Compound	Symmetry	Method	Density [g/cc]	Average nearest-neighbor distance ⟨dNN⟩ [angstrom]	Cell parameter a [angstrom]	c [angstrom]	Mean distance d_avg of the 6 nearest atoms from the P site [angstrom]
Mg2La2Sb2P	I4/mmm, No. 139	DFT (r2SCAN)	5.093	2.799	4.788	17.09	2.552